CdZn5Te3Se3 (space group Cm) by PET-OMAD-S (machine-learned potential) => isotropic shear modulus μ (Hill approximation) 22.95 GPa, modulus of elasticity (Hill average) 60.16 GPa, highest Γ-point phonon frequency of the simulation cell 216.9 cm⁻¹, Poisson's ratio (Voigt–Reuss–Hill average) 0.311, longitudinal sound velocity v_l (polycrystalline) 3.857 km/s, S-wave velocity of the polycrystalline material 2.021 km/s
In2GaAl3P6 (space group P31m) by GFN1-xTB (tight binding) => isotropic shear modulus μ (Hill approximation) 31.48 GPa, modulus of elasticity (Hill average) 82.14 GPa, highest Γ-point phonon frequency of the simulation cell 366.0 cm⁻¹, energy of mixing ΔE_mix (reference states: InAlP2 and GaAlP2, both in space group P3m1) -38.71 meV atom⁻¹, Poisson's ratio (Voigt–Reuss–Hill average) 0.305, estimated Vickers hardness (empirical correlation) 4.753 GPa
HgSnCO (space group R3m) by PBE => isotropic shear modulus μ (Hill approximation) 45.53 GPa, modulus of elasticity (Hill average) 118.3 GPa, C11 164.2 GPa, C12 58.91 GPa, C13 57.76 GPa, C33 208.7 GPa
InAlPBi (space group Cm) by PBE => isotropic shear modulus μ (Hill approximation) 24.05 GPa, modulus of elasticity (Hill average) 61.50 GPa, Poisson's ratio (Voigt–Reuss–Hill average) 0.279, longitudinal sound velocity v_l (polycrystalline) 3.828 km/s, S-wave velocity of the polycrystalline material 2.121 km/s, Debye temperature derived from elastic moduli 227.3 K